Calculated properties

| Compound | Symmetry | Functional | Net magnetic moment [μB/atom] |
|---|---|---|---|
| SrPd2Ag3 | P6/mmm | r²SCAN | 0.0 |
| Tl2O | P42/mnm | rev-vdW-DF2 | 0.0 |
| IrI2Cl | C2/m | r2SCAN+rVV10 | 0.0 |
| half-Heusler ScPtSb | F-43m | HSE06+D3 | 0.0 |
| LaF3 | P63/m | r²SCAN | 0.0 |
| Pb2NbMoS4 | P-6m2 | vdW-DF3-opt2 | 0.0 |
| TlOH | P21 | r2SCAN+rVV10 | 0.0 |
| SrSn3S4 | R3m | r²SCAN | 0.0 |
| Ge2P2S6 | R-3 | r2SCAN+rVV10 | 0.0 |
| BaPtBiAs | Cmcm | r2SCAN+rVV10 | 0.0 |
| CsIn3Al2Te8 | C2/m | r2SCAN+rVV10 | 0.0 |
| BaCd2I6 | Pmmn | r2SCAN+rVV10 | 0.0 |